DFT results

formula & space group & case & theory & remark & vacancy trapping energy of interstitial chlorine neglecting zero-point energy (positive when trapping is favorable) [eV] & trapping energy of interstitial chlorine at the vacancy (positive if trapping is favourable, including r2SCAN zero-point energy) [eV] \\
\hline
NTa & P-6m2, no. 187 & V_N–Cl complex, 6 Ta and 8 N around the chlorine atom & r2SCAN+rVV10 on rescaled r2SCAN geometries & not checked against measurements; the small cell strains the interstitial, raising its energy & 8.71 & 8.71 \\